DFT (LDA) predicts that GaIn2Te2Se (P-3m1, #164) (-1.5% biaxial strain in the (11-20) plane) has a ΔE vs. the undeformed cell of 3.464 meV atom⁻¹ and a mean in-plane stress (negative in compression) of -1.354 GPa.
DFT (LDA) predicts that ZnBa2F6 (P-3m1, #164) (-1.5% uniaxial strain along [0001]) has a ΔE vs. the undeformed cell of 1.065 meV atom⁻¹ and a uniaxial stress (tension positive) of -1.720 GPa.
DFT-PBEsol predicts that α-AgGaO2 (R-3m) (+4.5% shear strain between [1-100] and [11-20]) has a ΔE vs. the undeformed cell of 5.862 meV atom⁻¹ and a tangential stress of 3.486 GPa.
mBEEF gives ordered In0.25Ga0.5Al0.25Sb0.5As0.5 (Cm, #8) (-3% uniaxial strain along [001], other dimensions held) a ΔE vs. the undeformed cell of 7.226 meV atom⁻¹ and a uniaxial stress (tension positive) of -3.247 GPa.
GFN1-xTB (tight binding) gives ordered AgCl0.75Br0.25 (I-42m, #121) (-0.75% uniaxial strain along [001]) a ΔE vs. the undeformed cell of 0.050 meV atom⁻¹ and a uniaxial stress (tension positive) of -0.075 GPa.
rev-vdW-DF2 predicts that stannous sulfide (Cmc2_1, #36) (-4.5% biaxial strain in the (001) plane, other dimensions held) has a ΔE vs. the undeformed cell of 30.70 meV atom⁻¹ and a mean in-plane stress (negative in compression) of -4.936 GPa.
GAM gives ordered Sc0.25In0.25Al0.5N (R3m, #160) (+1.5% biaxial strain in the (0001) plane) a ΔE vs. the undeformed cell of 6.057 meV atom⁻¹ and a mean in-plane stress (negative in compression) of 6.572 GPa.
DFT-r2SCAN gives InHg2AgSe4 (I-42m, #121) (-3% biaxial strain in the (001) plane, other dimensions held) a ΔE vs. the undeformed cell of 18.62 meV atom⁻¹ and a mean in-plane stress (negative in compression) of -3.696 GPa.